r2SCAN+rVV10 run on Ag₂FeSnSe₄ (space group Pmn2₁, #31) finished: Ag 4d electron count per atom (filled states) = 9.8, occupied Ag 4d band center relative to the valence band maximum = -3.77 eV, Fe 3d electron count per atom (filled states) = 6.4, occupied Fe 3d band center relative to the valence band maximum = -3.24 eV, Sn 5s electron count per atom (filled states) = 1.3, occupied Sn 5s band center relative to the valence band maximum = -8.44 eV
r2SCAN run on TiTa₅C₄ (space group C2/m, #12) finished: Ti 3d electron count per atom (filled states) = 2.8, normalized first moment of the occupied Ti 3d projected density of states about EF = -3.68 eV, Ta 5d electron count per atom (filled states) = 3.8, normalized first moment of the occupied Ta 5d projected density of states about EF = -3.24 eV, C 2p electron count per atom (filled states) = 3.3, normalized first moment of the occupied C 2p projected density of states about EF = -4.53 eV
r2SCAN run on Zr₂TiNbN (space group P4/mmm, #123) finished: N 2p electron count per atom (filled states) = 4.1, normalized first moment of the occupied N 2p projected density of states about EF = -4.80 eV
r2SCAN run on Li2ZnF4 (space group C2/m) finished: Zn 3d electron count per atom (filled states) = 10, occupied Zn 3d band center relative to the valence band maximum = -2.60 eV, F 2p electron count per atom (filled states) = 5.8, occupied F 2p band center relative to the valence band maximum = -2.30 eV
r2SCAN+rVV10 run on HgB2F6 (space group C2/c) finished: Hg 5d electron count per atom (filled states) = 10, occupied Hg 5d band center relative to the valence band maximum = -4.54 eV, B 2p electron count per atom (filled states) = 0.8, occupied B 2p band center relative to the valence band maximum = -8.63 eV, F 2p electron count per atom (filled states) = 5.5, occupied F 2p band center relative to the valence band maximum = -7.17 eV
r2SCAN run on Zr3Co2Ge4 (space group C2/m) finished: Ge 4p electron count per atom (filled states) = 3.0, normalized first moment of the occupied Ge 4p projected density of states about EF = -3.92 eV
r2SCAN run on Zr₂BeAs (space group P2₁/m, #11) finished: Zr 4d electron count per atom (filled states) = 3.1, normalized first moment of the occupied Zr 4d projected density of states about EF = -1.86 eV, As 4s electron count per atom (filled states) = 1.3, normalized first moment of the occupied As 4s projected density of states about EF = -12.24 eV, As 4p electron count per atom (filled states) = 3.5, normalized first moment of the occupied As 4p projected density of states about EF = -4.37 eV
r2SCAN run on SrCa₂Cu (space group Cmcm, #63) finished: Cu 3d electron count per atom (filled states) = 9.9, normalized first moment of the occupied Cu 3d projected density of states about EF = -2.90 eV
r2SCAN run on Sr₃Ag₂In (space group P4/mmm, #123) finished: Ag 4d electron count per atom (filled states) = 9.9, normalized first moment of the occupied Ag 4d projected density of states about EF = -4.83 eV, In 5s electron count per atom (filled states) = 1.6, normalized first moment of the occupied In 5s projected density of states about EF = -5.06 eV, In 5p electron count per atom (filled states) = 2.9, normalized first moment of the occupied In 5p projected density of states about EF = -1.07 eV
r2SCAN run on AuGeTeO₆ (space group C2/c, #15) finished: Au 5d electron count per atom (filled states) = 9.2, occupied Au 5d band center relative to the valence band maximum = -2.70 eV, Ge 4s electron count per atom (filled states) = 0.6, occupied Ge 4s band center relative to the valence band maximum = -9.03 eV, Ge 4p electron count per atom (filled states) = 0.9, occupied Ge 4p band center relative to the valence band maximum = -5.96 eV
r2SCAN run on ordered SrIr₂Sn₁.₅Ge₀.₅ (space group P4̄m2, #115) finished: Ge 4s electron count per atom (filled states) = 1.5, normalized first moment of the occupied Ge 4s projected density of states about EF = -8.90 eV, Ge 4p electron count per atom (filled states) = 2.8, normalized first moment of the occupied Ge 4p projected density of states about EF = -3.61 eV
r2SCAN run on CaYCu10 (space group Pmmm) finished: Y 4d electron count per atom (filled states) = 2.3, normalized first moment of the occupied Y 4d projected density of states about EF = -2.83 eV, Cu 3d electron count per atom (filled states) = 9.8, normalized first moment of the occupied Cu 3d projected density of states about EF = -3.18 eV
r2SCAN run on Ti₅Ga₃S (space group P6₃/mcm, #193) finished: S 3p electron count per atom (filled states) = 4.4, normalized first moment of the occupied S 3p projected density of states about EF = -5.91 eV
r2SCAN+rVV10 run on NaLiBrCl (space group P63mc) finished: Br 4p electron count per atom (filled states) = 5.7, occupied Br 4p band center relative to the valence band maximum = -0.99 eV, Cl 3p electron count per atom (filled states) = 5.8, occupied Cl 3p band center relative to the valence band maximum = -0.74 eV
r2SCAN run on Sc₄PNS₂ (space group P2/m, #10) finished: S 3p electron count per atom (filled states) = 4.8, normalized first moment of the occupied S 3p projected density of states about EF = -4.96 eV
r2SCAN+rVV10 run on Ba₃AsN (space group Pnma, #62) finished: N 2p electron count per atom (filled states) = 4.8, occupied N 2p band center relative to the valence band maximum = -1.02 eV
r2SCAN+rVV10 run on TlSeS2 (space group P1) finished: Tl 6s electron count per atom (filled states) = 1.9, occupied Tl 6s band center relative to the valence band maximum = -4.73 eV, Tl 6p electron count per atom (filled states) = 0.9, Se 4p electron count per atom (filled states) = 4.1, occupied Se 4p band center relative to the valence band maximum = -3.24 eV, S 3p electron count per atom (filled states) = 4.2
r2SCAN run on Sc2Ti3Ga4 (space group P21/c) finished: Sc 3d electron count per atom (filled states) = 1.8, normalized first moment of the occupied Sc 3d projected density of states about EF = -1.37 eV, Ti 3d electron count per atom (filled states) = 2.8, normalized first moment of the occupied Ti 3d projected density of states about EF = -1.22 eV, Ga 4s electron count per atom (filled states) = 1.2, normalized first moment of the occupied Ga 4s projected density of states about EF = -6.43 eV
r2SCAN run on FeCoPd₂ (space group Cm, #8) finished: Fe 3d electron count per atom (filled states) = 6.5, normalized first moment of the occupied Fe 3d projected density of states about EF = -3.50 eV, Co 3d electron count per atom (filled states) = 7.7, normalized first moment of the occupied Co 3d projected density of states about EF = -2.77 eV, Pd 4d electron count per atom (filled states) = 9.3, normalized first moment of the occupied Pd 4d projected density of states about EF = -3.33 eV
r2SCAN run on K₂Sb₂(SO₄)F₆ (space group P2₁/c, #14) finished: K 3p electron count per atom (filled states) = 6.0, occupied K 3p band center relative to the valence band maximum = -11.07 eV, Sb 5s electron count per atom (filled states) = 1.6, occupied Sb 5s band center relative to the valence band maximum = -5.37 eV, Sb 5p electron count per atom (filled states) = 1.2, occupied Sb 5p band center relative to the valence band maximum = -3.93 eV
r2SCAN run on Ti₂WAl (space group P4/mmm, #123) finished: Ti 3d electron count per atom (filled states) = 2.9, normalized first moment of the occupied Ti 3d projected density of states about EF = -1.60 eV, W 5d electron count per atom (filled states) = 5.1, normalized first moment of the occupied W 5d projected density of states about EF = -1.82 eV, Al 3p electron count per atom (filled states) = 2.5, normalized first moment of the occupied Al 3p projected density of states about EF = -2.56 eV
r2SCAN run on MgTiAuIn (space group P4mm, #99) finished: Ti 3d electron count per atom (filled states) = 2.9, normalized first moment of the occupied Ti 3d projected density of states about EF = -1.66 eV, Au 5d electron count per atom (filled states) = 9.7, normalized first moment of the occupied Au 5d projected density of states about EF = -5.35 eV, In 5s electron count per atom (filled states) = 1.3, normalized first moment of the occupied In 5s projected density of states about EF = -5.98 eV
r2SCAN+rVV10 run on K₂PtBr₄ (potassium tetrabromoplatinate(II)) (space group P4/mmm, #123) finished: K 3p electron count per atom (filled states) = 6.0, occupied K 3p band center relative to the valence band maximum = -12.75 eV, Pt 5d electron count per atom (filled states) = 8.8, occupied Pt 5d band center relative to the valence band maximum = -1.57 eV, Br 4p electron count per atom (filled states) = 5.5, occupied Br 4p band center relative to the valence band maximum = -2.44 eV
r2SCAN run on Sr₂Ag₂SeSF₂ (space group P4mm, #99) finished: F 2p electron count per atom (filled states) = 5.8, occupied F 2p band center relative to the valence band maximum = -5.14 eV
r2SCAN run on ZnMnN (space group Cm, #8) finished: Zn 3d electron count per atom (filled states) = 9.9, normalized first moment of the occupied Zn 3d projected density of states about EF = -7.43 eV, Mn 3d electron count per atom (filled states) = 5.5, normalized first moment of the occupied Mn 3d projected density of states about EF = -3.10 eV, N 2p electron count per atom (filled states) = 4.3, normalized first moment of the occupied N 2p projected density of states about EF = -4.54 eV
r2SCAN+U run on PbMn₇O₁₂ (space group Im3̄, #204) finished: Pb 6s electron count per atom (filled states) = 1.9, normalized first moment of the occupied Pb 6s projected density of states about EF = -6.02 eV, Pb 6p electron count per atom (filled states) = 0.9, normalized first moment of the occupied Pb 6p projected density of states about EF = -4.58 eV, Mn 3d electron count per atom (filled states) = 4.9, normalized first moment of the occupied Mn 3d projected density of states about EF = -4.53 eV
r2SCAN run on La₃Ge₃Si (space group Imm2, #44) finished: La 5d electron count per atom (filled states) = 2.2, normalized first moment of the occupied La 5d projected density of states about EF = -2.00 eV, La 4f electron count per atom (filled states) = 0.1, normalized first moment of the occupied La 4f projected density of states about EF = -1.59 eV, Ge 4s electron count per atom (filled states) = 1.3, normalized first moment of the occupied Ge 4s projected density of states about EF = -8.68 eV
r2SCAN run on Ni₂CuGa (space group Pmmn, #59) finished: Ga 4p electron count per atom (filled states) = 2.7, normalized first moment of the occupied Ga 4p projected density of states about EF = -4.17 eV
r2SCAN run on La₄IrPtAg₂ (space group P2/m, #10) finished: La 5d electron count per atom (filled states) = 2.1, normalized first moment of the occupied La 5d projected density of states about EF = -2.42 eV, La 4f electron count per atom (filled states) = 0.2, normalized first moment of the occupied La 4f projected density of states about EF = -2.39 eV, Ir 5d electron count per atom (filled states) = 8.0, normalized first moment of the occupied Ir 5d projected density of states about EF = -2.79 eV
r2SCAN run on Hf₂ZrSnN (space group Cmcm, #63) finished: Hf 5d electron count per atom (filled states) = 2.9, normalized first moment of the occupied Hf 5d projected density of states about EF = -2.55 eV, Zr 4d electron count per atom (filled states) = 2.9, normalized first moment of the occupied Zr 4d projected density of states about EF = -2.37 eV, Sn 5s electron count per atom (filled states) = 1.3, normalized first moment of the occupied Sn 5s projected density of states about EF = -8.51 eV
r2SCAN+rVV10 run on CsYIn₂I₆ (space group R3, #146) finished: I 5p electron count per atom (filled states) = 5.4, occupied I 5p band center relative to the valence band maximum = -2.45 eV
r2SCAN run on Ni12ZnSi3 (space group P4/mmm) finished: Ni 3d electron count per atom (filled states) = 8.9, normalized first moment of the occupied Ni 3d projected density of states about EF = -2.14 eV, Zn 3d electron count per atom (filled states) = 10, normalized first moment of the occupied Zn 3d projected density of states about EF = -7.21 eV, Si 3p electron count per atom (filled states) = 3.0, normalized first moment of the occupied Si 3p projected density of states about EF = -5.10 eV